Computed values

PBE+D3(BJ) run on HgCd3S4 [P3m1] finished: electron band mass = 0.08 m₀
LDA run on monoclinic ordered MgGe0.5Si0.5N2 [Pc], -2% axial strain in the [100] direction finished: electron band mass = 0.32 m₀
rSCAN run on trigonal C2 K2 Pd1 [P-3m1] finished: electron band mass = 0.39 m₀
PBEsol run on orthorhombic In2 O8 P1 V1 [Amm2], +1.2% biaxial strain parallel to (001) finished: electron band mass = 0.53 m₀
PBE run on Ag3AsSe3 [R3c], -3% biaxial strain in the (0001) plane, other dimensions held finished: electron band mass = 0.32 m₀
r2SCAN run on Y2SiGeO7 [Cm] finished: electron band mass = 0.49 m₀
r2SCAN run on hexagonal C1 Cs2 O3 [P6_3/mcm] finished: electron band mass = 0.59 m₀
PBEsol run on tetragonal Au1 O4 Re1 [I4_1/a] finished: electron band mass = 0.53 m₀
PBEsol run on Mn5S4Se [R3m], on the lattice of Cd5S4Se (remark: doubtful: the gap is so narrow that the bands may be inverted) finished: electron band mass = 2.26 m₀
LDA run on monoclinic Ge1 Si2 [Cm], uniaxial [001] strain of +1.5%, laterally clamped (remark: doubtful) finished: electron band mass = 0.29 m₀
PBE run on monoclinic ordered K0.5Na0.5Pt2Se1.5S1.5 [Cm], ε_biax = +1.6% in the (001) plane, all other strains zero finished: electron band mass = 0.41 m₀
LDA (VWN) run on hexagonal Al1 N1 [P6_3/mmc] finished: electron band mass = 0.30 m₀
PBE run on orthorhombic Mg1 O3 Zn2 [Cmc2_1], +2% biaxial strain parallel to (010) finished: electron band mass = 0.23 m₀
PW91 run on monoclinic ordered Mg0.5Cd0.5Te0.75Se0.25 [C2], -0.5% biaxial strain parallel to (001) finished: electron band mass = 0.14 m₀
LAK run on orthorhombic O6 Pb2 Sn1 Ti1 [Pmm2] finished: electron band mass = 0.80 m₀
PBE+D3(BJ) run on CdHgPCl [Pmm2], +2.4% biaxial strain in the (010) plane, other dimensions held finished: electron band mass = 0.17 m₀
MS2 run on ZrGeO4 [I-4m2] finished: electron band mass = 0.57 m₀
AM05 run on orthorhombic ordered Ge0.75Si0.25O2 [Cmmm], +1% biaxial strain parallel to (100) finished: electron band mass = 0.24 m₀
PBEsol run on rhombohedral ordered GaP0.8As0.2 [R3m], +0.8% axial strain in the [1-100] direction (remark: doubtful) finished: electron band mass = 0.19 m₀
revPBE run on tetragonal Ca1 Cd1 F4 [P4/mmm] finished: electron band mass = 0.53 m₀
r2SCAN run on monoclinic Al2 La1 O6 Y1 [P2_1/c], in the YLuAl2O6 lattice finished: electron band mass = 0.55 m₀
PBE run on cubic S2 Sn1 [Fd-3m], ε_biax = +2.25% in the (001) plane, all other strains zero finished: electron band mass = 0.48 m₀
PBE run on monoclinic ordered Ga0.5In1.5O3 [Cm], ε_biax = +2.4% in the (001) plane, all other strains zero finished: electron band mass = 0.16 m₀
GFN1-xTB (tight binding) run on monoclinic B3 N2 P1 [Cm], -2.4% axial strain in the [010] direction (remark: doubtful) finished: electron band mass = 2.58 m₀